First-principles data

DFT-PBEsol gives Fe in Im-3m (in shear on (110) along [001], other stresses relaxed) a net magnetic moment of the 1-atom cell under a shear strain of 0% of 2.1 μ_B, a net magnetic moment of the 1-atom cell under a shear strain of 1.4% of 2.1 μ_B, a net magnetic moment of the 1-atom cell under a shear strain of 3.5% of 2.11 μ_B, a net magnetic moment of the 1-atom cell under a shear strain of 7% of 2.13 μ_B, a net magnetic moment of the 1-atom cell under a shear strain of 10.5% of 2.17 μ_B and a net magnetic moment of the 1-atom cell under a shear strain of 14% of 2.2 μ_B.